Simulation summary

- La2Au3Ge (space group Fmmm): DFT (r2SCAN) total magnetic moment per atom 0.00 μ_B/atom
- Mn13Ge2 (space group P-1): r2SCAN+rVV10 total magnetic moment per atom 0.00 μ_B/atom
- Mn3Co2 (space group R-3m): DFT (r2SCAN) total magnetic moment per atom 0.00 μ_B/atom
- Nb5Al3 (space group I4/mcm): r2SCAN+rVV10 total magnetic moment per atom 0.00 μ_B/atom
- FeTi2O5 (space group C2/c): DFT (r2SCAN) total magnetic moment per atom 0.00 μ_B/atom
- VP2O7 (space group P21): r2SCAN+U (remark: the magnetic order is undecided) total magnetic moment per atom 0.10 μ_B/atom
- Ba7CaLa16Cu4Pt4O40 (space group P1): r2SCAN+U (remark: the magnetic order is undecided) total magnetic moment per atom 0.06 μ_B/atom
- Zr15TiO32 (space group P1): DFT (r2SCAN) total magnetic moment per atom 0.00 μ_B/atom